Computed values

| Compound | Space group | Functional | E<sub>form</sub> [eV atom⁻¹] |
|---|---|---|---|
| Al5P3As2 | R3m | r²SCAN | -0.7 |